hydroxylated anatase TiO2(001), with 4.7 terminal OH per nm², after adsorbing 6.2 HCl per nm², 1.28 nm² cell
functional: r2SCAN+rVV10
remark: from a provisional projection
average ICOHP of the Cl-Ti bonds for added Cl coordinated to 1 Ti: -2.74 eV
mean chlorine–titanium bond order (ICOBI) for added chlorine bound to 1 Ti: 0.50

isolated slab of 6 cation layers cut parallel to the (-201) plane of β-Ga2O3 (space group C2/m), indexed on a 12.2 × 3.0 × 5.8 Å cell, 2×1 cell, with 2 × (O replaced by NH) on each face per 45 Å² cell
functional: r2SCAN+rVV10
remark: not checked against measurements; sensitive to the arrangement of H
size of the vacuum-level shift from one face to the other: 0.01 eV
ionisation potential shift relative to the clean slab (measured from the bulk valence band maximum, averaged over the two faces): -1.33 eV

adlayer of chd on Al-terminated RuAl(100), 1.07 nm² cell, chd: 1,3-cyclohexadiene
functional: rev-vdW-DF2
remark: not checked against measurements
mean adsorption energy (per adsorbate, negative for favorable adsorption) at a surface density of 0.9 nm⁻²: -1.75 eV
mean adsorption energy (per adsorbate, negative for favorable adsorption) at a surface density of 1.9 nm⁻²: -1.79 eV
mean adsorption energy (per adsorbate, negative for favorable adsorption) at a surface density of 2.8 nm⁻²: -1.79 eV

the gas-phase reaction HCl + Si(OH)3(Si(OH)3) → SiH(OH)3 + SiCl(OH)3, second reactant: a molecular model of an oxygen vacancy, which is an Si-Si bond; surface modeled: silica
functional: ωB97X-D3(BJ)
first reactant's reacting H–Cl bond length: 1.28 Å
Mayer bond order of the reacting H-Cl bond in the first reactant: 0.99
length of the reacting Si–Si bond in the second reactant: 2.32 Å
Si-Si Mayer bond order (reacting bond, second reactant): 0.88
Si Hirshfeld charge (reaction site, second reactant): 0.42 e

SiH2Cl2 on non-crystalline SiO2 with 2.1 O–SiMe3 and 2.1 OH per nm², not dissociated, surface concentration 0.69E14 cm-2
functional: ωB97M-V//r2SCAN+rVV10
remark: not checked against measurements; distant slab atoms move, so it may depend on the cell's size; one small patch, and a learned potential made the glass; the surface is metastable, as it has a lower form
adsorption energy (negative if bound): -0.51 eV

Pca2₁ ZrO2 with 12.5% Te on the cation sites, stress-free, one Zr28Te4O64 SQS, homogeneous ferroelectric reversal along the tetragonal-mediated path
functional: r2SCAN+rVV10
remark: not checked against measurements; the tetragonal structure is distorted
polarization switching barrier: 101.5 meV per formula unit
end-point energy difference of the switching path (final minus initial) at fixed dopant arrangement: 1.2 meV per formula unit
ferroelectric polarization Ps along c, half of the total reversal 2P_s: 43.8 μC cm⁻²

In-Ga-Zn oxide (amorphous, 3:2:1 metal atomic ratio), Zn atom (bonded to 5 O; 3.98 Å from the defect) at interstitial H (charge -1; as H on metal; nearest metals In at 1.7 Å, In at 2.0 Å, Ga at 2.6 Å, Ga at 2.7 Å and Ga at 3.5 Å)
functional: r²SCAN
remark: not checked against measurements; a learned potential made the glass; usually not the lowest form at this charge; without the cell's charged background, about 0.2 eV higher per unit of positive charge; with the core hole its sign may differ
initial-state Zn 1s core-level shift (CLS) from the mean Zn binding energy in the defect-free film: 0.27 eV
initial-state ΔBE(Zn 1s) vs. the same atom without the defect: -0.02 eV

wurtzite BeO in P63mc, chlorine replacing oxygen, +1 charge state, 1 × 10²⁰ defects per cm³, excluding phonon scattering by free carriers
functional: PBEsol (partly with r2SCAN force constants) + T-matrix and Boltzmann transport
remark: the same calculation in r2SCAN missed its lab check on dopants that give free carriers; the defect's scattering is probably a little low
mean phonon-defect scattering rate τ⁻¹ at a frequency of 3 THz: 0.55 ns⁻¹
mean phonon-defect scattering rate τ⁻¹ at a frequency of 4 THz: 2.3 ns⁻¹
mean phonon-defect scattering rate τ⁻¹ at a frequency of 6 THz: 36 ns⁻¹
mean phonon-defect scattering rate τ⁻¹ at a frequency of 8 THz: 170 ns⁻¹
mean phonon-defect scattering rate τ⁻¹ at a frequency of 12 THz: 87 ns⁻¹
mean phonon-defect scattering rate τ⁻¹ at a frequency of 16 THz: 95 ns⁻¹

a-WO3 surface (4.1 OH nm⁻²) representing the native oxide of tungsten, reaction O-H* + MoF6 → O-MoF5* + HF, A = 1.46 nm² per cell
functional: HSE06-D3(BJ)//r2SCAN+rVV10
remark: not checked against measurements; one patch of a glass that a learned potential made
reaction energy to the fully separated products, referenced to the separated reactants: -0.57 eV

Al(N(CH3)2)3* + Ta(CH3)3Cl2* → Al(N(CH3)2)3Cl* + Ta(CH3)3Cl* on the Al-terminated Al3Ta(110) surface
functional: harmonic transition-state theory on RPBE//rev-vdW-DF2
log10 of the reverse rate constant in s⁻¹ at 300 °C, per site at unit coverages: -4.6

amorphous Al2O3 with 7.2 OH/nm², Mo(CO)6 adsorbed on a full inhibitor layer of pivalic acid (bound by tBuCOOH + OH* → C5H9O2* + H2O; 3.6 per nm²), less one molecule per cell,, cell footprint 1.11 nm², gas pressure set to 10 Pa
functional: transition-state theory on ωB97M-V//r2SCAN+rVV10
remark: not checked against measurements; one patch of a glass that a learned potential made; the slab has a lower form; with estimated vibrations
log10 θeq of the intact molecule at 250 °C, neglecting reactions: -7.9

BH3 adsorbate on a clean TiSi2(001) substrate (C54 phase), not dissociated, surface concentration 0.64E14 cm-2
functional: optB88-vdW
remark: not checked against measurements; may include a relaxation of the slab itself; the thin slab distorts; the surface is metastable, as it has a lower form; a bond of the surface opens
E_ads (vs. ½ B2H6): -1.22 eV

In-Ga-Zn oxide (amorphous, 5:1:6 metal atomic ratio), O atom (bonded to 1 In and 3 Zn; 3.03 Å from the defect) at an O vacancy holding one H (charge -1; as H on metal; the missing O was bonded to 2 In and 2 Zn; nearest metals Zn at 2.0 Å, Zn at 2.1 Å, In at 2.1 Å, In at 2.3 Å and In at 3.7 Å)
functional: HSE06 on r2SCAN geometries
remark: such values missed their lab check; a learned potential made the glass; metals trap two of the electrons, and in HSE06 such forms are almost never as stable as charge +1; includes a lasting rearrangement of the glass
¹⁷O quadrupole coupling C_Q (eQV_zz/h): 1.70 MHz

hydroxylated monoclinic ZrO2(-111), with 4.5 bridging OH per nm², carrying the product of MoCl5 → MoCl4* + Cl*, H2 adsorbed, A = 1.33 nm² per cell
functional: optB88-vdW//r2SCAN+rVV10
remark: not checked against measurements; the precursor's own reaction is doubtful; the reference surface relaxed to a lower form
energy change on adsorption of the intact molecule (negative if bound): -0.14 eV

gaseous MoMe⁻, quintet, anion of: methylmolybdenum
functional: ωB97X-D3(BJ)
ZPE: 0.901 eV
lowest harmonic frequency: 472 cm^-1
highest harmonic vibrational frequency: 3037 cm^-1

β-Si3N4 (0001) with surface densities of 6.0 nm⁻² for NH2 and 6.0 nm⁻² for NH, Hf atom (in HfI3; bonded to 3 I, and to 4 N of the surface) of the adsorbed product of the step N-H* + HfI4 → N-HfI3* + HI, coverage = 0.67/nm2
functional: r2SCAN ΔSCF on r2SCAN+rVV10 geometries
remark: not checked against measurements; the product may have lower forms; less sure for a transition metal in a compound
Hf 4f7/2 core-level shift with respect to Hf bound to 4 I atoms in gaseous HfI4: -3.11 eV
Hf 4f7/2 CLS in the initial-state approximation, relative to Hf bonded to 4 I in an isolated HfI4 molecule: -2.26 eV
Hf 4f7/2 BE shift due to final-state effects, referenced to Hf with 4 bonded I neighbors in HfI4 vapor: -0.85 eV